Calculated properties

amorphous indium zinc oxide with an atomic In:Zn ratio of 2:1, O atom (bonded to 1 In and 2 Zn; 3.79 Å from the defect) at interstitial H (charge -1; as H on metal; nearest metals Zn at 1.6 Å, Zn at 1.7 Å, In at 2.9 Å, In at 3.3 Å and Zn at 3.6 Å) by LAK on r²SCAN geometries (remark: such values missed their lab check; a learned potential made the glass; usually not the lowest form at this charge; includes a lasting rearrangement of the glass; the sign means little, as η is near 1) -> quadrupole coupling C_Q of ¹⁷O -2.26 MHz
amorphous-phase La2Si2O7, reaction Si-O + CH3OH → Si-OCH3 + H-O of one molecule with one Si-O bond, for one 1.62 Å Si–O bond chosen for a low-energy transition state, attacked Si bonded to 4 O, leaving O bonded to 1 Si and 2 La at 85° and 125° to that bond by r²SCAN+rVV10 (remark: barely checked against measurements; a learned potential made the glass; other bonds change too; probably about 0.2 eV too low, to judge by coupled cluster on molecules; the search is unsure in glasses with a metal; includes the molecule's move from another atom, where it may react more easily) -> activation barrier (from the molecule's lowest state beside the bond) 1.02 eV
an N dangling bond (backed by two Si) with added H near the interface of Si3N4 on the polar faces of GaN, 5.4 Å into the amorphous Si3N4 from interface 1, the Ga face, (0001), of GaN against Si3N4 by r2SCAN (remark: one site in one model; a lower structure may be missing; a form with H as a separate proton is probably lower; not checked against measurements) -> binding energy (positive if bound) relative to interstitial H 1.8 Å into the amorphous Si3N4 (Fermi level at the VBM of GaN) -1.33 eV
an SnS-type monolayer of SiGeS2 (Si and S above, Ge and S below), in a form with no polar shift, on the polar form's lattice by r²SCAN+rVV10 (remark: not checked against measurements; the gap closes away from the polar form, so it's sensitive to the k-mesh) -> energy relative to the polar form 1240.40 meV per 4-atom cell
bare Al(111), ordered monolayer of the carboxylic acid C7H6O2 (R-COOH → RCOO* + ½ H2, R = phenyl), 4.15 molecules per nm², 2 per cell by r²SCAN+rVV10 on rev-vdW-DF2 geometries (remark: not checked against measurements) -> work function of the uncoated surface 4.15 eV
clean (110)-oriented InP surface, surface P atom (bonded to 3 In, and to Si of the adsorbate; 0.4 Å below the adsorbate-free surface's top heavy atom) beside reacted Si2Cl6 (split into Cl5Si2 (on P) and Cl (on In)), adsorbed at a surface density of 0.68 × 10¹⁴ per cm² by r²SCAN+rVV10 (remark: other products may be lower) -> shortest bond length P-In 2.57 Å, longest bond length P-In 2.66 Å, bond length P-Si (to the adsorbate) 2.20 Å
Si40O70 model of amorphous SiOₓ with x = 1.75, one triplet O2 molecule, static structure, most stable location in one simulation box, center-to-nearest-atom distance in undisturbed glass: 3.24 Å, shortest O···O contact: 3.17 Å by r²SCAN+rVV10 (remark: the glass is a bond-switching model; the search can miss sites where the gas takes an electron or reacts) -> Bader charge of the molecule -0.01 e, share of the free molecule's spin that stays on it 0.99, bond length in the molecule 1.225 Å, largest displacement of an atom of the glass 0.03 Å, strain energy of the glass 0.00 eV
the aqueous cleavage of the Si-O bond of Si(OSiH3)(CH3)2-OSiH3 (a cluster model of a low-k organosilicate) by F⁻, 3 further explicit waters, etchant at 1 mol/L, associative path by PBE0-D3(BJ)/SMD//B3LYP-D4 (remark: this method missed its lab check) -> Gibbs energy of the reactant complex relative to the separated reactants (25 °C) 38.1 kJ/mol, Gibbs energy of the intermediate relative to the separated reactants (adduct, 25 °C) 74.6 kJ/mol, Gibbs energy of the second transition state relative to the separated reactants (Si-O breaks, 25 °C) 88.5 kJ/mol, Gibbs energy of the product complex relative to the separated reactants (25 °C) 56.7 kJ/mol